{"formula": "BaAuN", "sg": "C2/c", "xc": "PET-OMat-S (machine-learned potential)", "compression modulus [GPa]": 41}